When monoclinic PtPdSi2 [P21/m] (-1% (010) biaxial strain) is calculated with rev-vdW-DF2, the density of states within about 0.2 eV of the Fermi level is 0.220 states/eV per atom.